First-principles data

Cu3POSe3 in Cm, #8; r2SCAN; a-axis lattice constant: 8.209 Å; cell parameter along the b axis: 7.453 Å; lattice constant c: 6.353 Å; ρ: 5.224 g/cm3; mean nearest-neighbour distance: 2.071 Å; cell angle beta (conventional cell): 129.1 deg
C20H16Br4FeS8Se8 in P-1, #2, +1% axial strain in the [010] direction; rVV10; a-axis lattice constant: 6.619 Å; cell parameter along the b axis: 8.203 Å; lattice constant c: 33.08 Å; ρ: 2.821 g/cm3; mean nearest-neighbour distance: 1.474 Å; smallest first-neighbour distance of hydrogen: 1.091 Å